Computed values

crystal	system	theory	remark	kinetic energy of the remaining atoms at the end of the simulation (281 fs) [eV]	change in potential energy ΔU at the end of the trajectory, t = 281 fs [eV]	energy dissipated by the damping representing the surrounding solid by the end of the 281 fs run [eV]
fluorinated monoclinic HfO2(-111), with 18.3 F per nm²	one impact of a neutral 50 eV Ne atom, incident along the normal, aimed at a point 0.1 Å from the highest Hf atom, on a line that passes 0.54 Å from F 1.8 Å above the top and 0.10 Å from Hf at the top, slab at 0 K	r²SCAN molecular dynamics	one trajectory, not a mean	9.75	17.02	9.80